First-principles data

r²SCAN+rVV10 gives a surface Y atom (bonded to 5 O, and to O of the adsorbate; 0.8 Å below the adsorbate-free surface's top heavy atom) beside reacted hexafluoroacetylacetone (enol) (split into C5HF6O2 (on Y) and H (on O)) on Y2O3(111) (bixbyite, clean surface) (coverage 0.52 per nm²) (remark: other products may be lower) a shortest Y–O bond of 2.20 Å, a largest bonded Y–O distance of 2.40 Å and a bond length between surface Y and adsorbate O of 2.71 Å.